First-principles data

## Ti$_2$ON$_2$ (No. 1)
r2SCAN meta-GGA results
conduction-band effective mass at 21° from [101]: 0.84 m_0
electron effective mass at 15° from the b axis: 0.99 m_0
conduction-band effective mass at 7° from [10$\bar{1}$]: 1.0 m_0